Calculated properties

We ran r²SCAN on HSE06 geometries on a Fe dopant on a Si site in low quartz (silica) (charge 0, spin 2, about C2 symmetry, nucleus: O with 2 Si at 1.61 Å, 4.03 Å from the atom with the most spin, mean of 2 alike) (remark: in a test radical the isotropic part was over 25% off the all-electron value) and found that its isotropic ¹⁷O hyperfine coupling a is -0.52 MHz and its axial ¹⁷O hyperfine coupling b (A∥ = a + 2b) is -0.48 MHz.
We ran r²SCAN on HSE06 geometries on a Hf vacancy in monoclinic hafnium oxide (charge -3, spin 1/2, about C1 symmetry, nucleus: O with 2 Hf at 2.05 to 2.09 Å and 1 O at 2.20 Å, with the most spin) (remark: this charge is never the stable one; in a test radical the isotropic part was over 25% off the all-electron value) and found that its isotropic ¹⁷O hyperfine coupling a is -91.4 MHz and its axial ¹⁷O hyperfine coupling b (A∥ = a + 2b) is -116 MHz.